Relaxed structures from a DFT study of Si on Sb's site next to a vacancy of Sb in GaSb (F-43m)

They can include metastable forms, forms that only their symmetry keeps from distorting, and reference structures, such as a clean host or a free molecule. Many lattices were held, and may come from another functional. Learned potentials proposed many of the starting structures, and made any amorphous part.

A supercell with the defect (108 Ga, 106 Sb and 1 Si atoms, charge +2), relaxed in r2SCAN:
215
Lattice="0.0002 0 -18.3959 18.3976 0 -0.0002 0 -18.3979 0" pbc="T T T"
Ga 18.363 -18.362 -18.379
Ga 3.062 -15.316 -18.39
Ga 15.325 -15.324 -18.392
Ga 6.148 -12.284 -18.388
Ga 12.267 -12.268 -18.393
Ga 15.309 -3.055 -18.389
Ga 6.473 -6.466 -18.087
Ga 2.736 -2.737 -18.069
Sb 1.531 -16.854 -16.861
Sb 7.672 -16.871 -16.87
Sb 13.796 -16.861 -16.863
Sb 4.604 -13.8 -16.858
Sb 10.733 -13.8 -16.863
Sb 16.862 -13.796 -16.862
Sb 1.528 -10.74 -16.857
Sb 7.675 -10.734 -16.87
Sb 13.798 -10.734 -16.863
Sb 10.743 -7.667 -16.866
Sb 16.855 -7.673 -16.859
Sb 13.788 -4.601 -16.868
Sb 10.737 -1.53 -16.864
Sb 16.853 -1.529 -16.862
Sb 4.56 -7.707 -16.823
Sb 1.49 -4.649 -16.818
Sb 7.715 -4.549 -16.833
Sb 4.653 -1.493 -16.826
Ga 3.049 -18.365 -15.297
Ga 15.324 -18.39 -15.322
Ga 6.14 -15.335 -15.331
Ga 12.266 -15.331 -15.326
Ga 18.391 -15.325 -15.322
Ga 3.071 -12.271 -15.325
Ga 9.209 -12.269 -15.325
Ga 15.33 -12.266 -15.327
Ga -0.001 -9.201 -15.328
Ga 6.161 -9.235 -15.294
Ga 12.27 -9.206 -15.324
Ga 9.235 -6.153 -15.299
Ga 3.083 -6.124 -15.271
Ga 15.322 -6.131 -15.331
Ga 6.129 -3.083 -15.276
Ga 12.268 -3.066 -15.329
Ga 18.36 -3.044 -15.292
Ga 9.204 -0.001 -15.332
Sb 4.61 -16.853 -13.783
Sb 10.732 -16.866 -13.797
Sb 16.861 -16.862 -13.795
Sb 1.532 -13.797 -13.795
Sb 7.671 -13.801 -13.797
Sb 13.798 -13.798 -13.797
Sb 4.598 -10.745 -13.782
Sb 10.735 -10.734 -13.795
Sb 16.864 -10.732 -13.797
Sb 1.529 -7.673 -13.788
Sb 7.674 -7.668 -13.785
Sb 13.799 -7.667 -13.796
Sb 4.605 -4.6 -13.753
Sb 10.745 -4.594 -13.784
Sb 16.848 -4.607 -13.78
Sb 1.532 -1.53 -13.785
Sb 7.676 -1.528 -13.79
Sb 13.795 -1.532 -13.796
Ga 18.39 -18.389 -12.257
Ga 3.064 -15.325 -12.256
Ga 9.203 -15.336 -12.259
Ga 15.329 -15.33 -12.261
Ga -0.001 -12.266 -12.262
Ga 6.146 -12.27 -12.252
Ga 12.269 -12.268 -12.261
Ga 3.072 -9.202 -12.254
Ga 9.211 -9.207 -12.253
Ga 15.332 -9.202 -12.263
Ga 0.003 -6.131 -12.253
Ga 12.271 -6.141 -12.255
Ga 9.202 -3.071 -12.253
Ga 15.318 -3.062 -12.25
Ga 6.137 0.001 -12.255
Ga 12.264 0 -12.261
Ga 6.153 -6.143 -12.237
Ga 3.061 -3.055 -12.24
Sb 1.532 -16.861 -10.731
Sb 7.673 -16.871 -10.724
Sb 13.797 -16.864 -10.732
Sb 4.604 -13.798 -10.728
Sb 10.733 -13.799 -10.731
Sb 16.863 -13.798 -10.732
Sb 1.533 -10.734 -10.731
Sb 7.669 -10.727 -10.721
Sb 13.799 -10.732 -10.732
Sb 4.605 -7.671 -10.725
Sb 10.734 -7.666 -10.727
Sb 16.863 -7.666 -10.732
Sb 1.538 -4.601 -10.72
Sb 7.676 -4.6 -10.718
Sb 13.786 -4.598 -10.72
Sb 4.605 -1.529 -10.725
Sb 10.733 -1.533 -10.729
Sb 16.861 -1.531 -10.73
Ga 3.069 -18.392 -9.203
Ga 6.142 -15.331 -9.199
Ga 12.266 -15.332 -9.198
Ga 18.395 -15.33 -9.199
Ga 3.066 -12.268 -9.199
Ga 9.206 -12.265 -9.197
Ga 15.33 -12.268 -9.2
Ga 6.146 -9.185 -9.182
Ga 12.268 -9.203 -9.198
Ga 18.394 -9.205 -9.202
Ga 3.082 -6.134 -9.194
Ga 9.209 -6.138 -9.183
Ga 15.324 -6.139 -9.202
Ga 0 -3.065 -9.201
Ga 6.144 -3.055 -9.194
Ga 12.248 -3.069 -9.181
Ga 9.201 -0.012 -9.184
Ga 15.328 0.001 -9.197
Sb 4.599 -16.859 -7.674
Sb 10.733 -16.865 -7.668
Sb 16.863 -16.864 -7.668
Sb 1.533 -13.799 -7.668
Sb 7.67 -13.796 -7.667
Sb 13.797 -13.797 -7.668
Sb 4.611 -10.738 -7.674
Sb 10.732 -10.729 -7.665
Sb 16.862 -10.732 -7.668
Sb 1.536 -7.665 -7.675
Sb 13.794 -7.664 -7.667
Sb 4.637 -4.617 -7.667
Sb 16.85 -4.59 -7.679
Sb 1.532 -1.527 -7.672
Sb 13.793 -1.531 -7.669
Sb 7.659 -7.64 -7.643
Sb 10.71 -4.59 -7.643
Sb 7.691 -1.563 -7.644
Ga 6.155 -18.388 -6.167
Ga 3.069 -9.208 -6.156
Ga 18.368 -6.149 -6.167
Ga 3.107 -3.062 -6.19
Ga 3.071 -15.33 -6.139
Ga 9.205 -15.33 -6.138
Ga 15.327 -15.334 -6.136
Ga 6.141 -12.265 -6.133
Ga 12.265 -12.264 -6.137
Ga 18.395 -12.267 -6.14
Ga 9.207 -9.182 -6.14
Ga 15.323 -9.205 -6.142
Ga 12.252 -6.137 -6.14
Ga 6.266 -5.989 -6.07
Ga 15.319 -3.068 -6.136
Ga 0.002 0.001 -6.139
Ga 12.251 -0.011 -6.134
Ga 9.108 -3.171 -6.038
Sb 4.691 -7.666 -4.658
Si 7.719 -4.652 -4.655
Sb 1.538 -16.868 -4.608
Sb 7.671 -16.867 -4.606
Sb 13.788 -16.869 -4.607
Sb 4.603 -13.798 -4.609
Sb 10.733 -13.796 -4.604
Sb 16.862 -13.798 -4.605
Sb 1.541 -10.732 -4.607
Sb 7.675 -10.726 -4.608
Sb 13.788 -10.724 -4.602
Sb 16.854 -7.665 -4.605
Sb 10.708 -7.64 -4.592
Sb 13.785 -4.597 -4.609
Sb 1.503 -4.545 -4.648
Sb 10.71 -1.562 -4.623
Sb 4.608 -1.537 -4.614
Sb 16.854 -1.524 -4.612
Ga 6.567 -2.91 -3.501
Ga 2.758 -6.461 -3.405
Ga 9.137 -5.985 -3.198
Ga 3.107 -18.365 -3.074
Ga 9.233 -18.388 -3.088
Ga 15.322 -18.393 -3.07
Ga 0.002 -15.332 -3.073
Ga 6.15 -15.32 -3.083
Ga 12.267 -15.329 -3.074
Ga 3.061 -12.282 -3.079
Ga 9.201 -12.264 -3.072
Ga 15.321 -12.268 -3.077
Ga 6.122 -9.236 -3.054
Ga 12.25 -9.183 -3.078
Ga 18.366 -9.232 -3.091
Ga 15.306 -6.139 -3.083
Ga 12.264 -3.053 -3.076
Ga 18.342 -3.078 -3.064
Sb 7.728 -7.668 -1.625
Sb 10.735 -4.614 -1.571
Sb 1.494 -1.489 -1.589
Sb 10.74 -16.86 -1.533
Sb 4.603 -16.831 -1.538
Sb 16.849 -16.849 -1.545
Sb 1.528 -13.799 -1.537
Sb 7.675 -13.799 -1.537
Sb 13.794 -13.797 -1.536
Sb 4.606 -10.769 -1.537
Sb 10.741 -10.738 -1.543
Sb 16.851 -10.743 -1.53
Sb 1.498 -7.704 -1.491
Sb 13.793 -7.67 -1.538
Sb 16.823 -4.597 -1.538
Sb 7.679 -1.538 -1.543
Sb 13.794 -1.527 -1.539
Ga 6.138 -18.367 -0.042
Ga 12.27 -18.393 -0.001
Ga 9.206 -15.332 -0.003
Ga 18.395 -12.271 -0.002
Ga 3.081 -9.257 -0.012
Ga 9.225 -9.209 -0.001
Ga 15.322 -9.202 -0.004
Ga 12.262 -6.133 -0.015
Ga 18.34 -6.123 -0.015
Ga 9.256 -3.064 -0.04
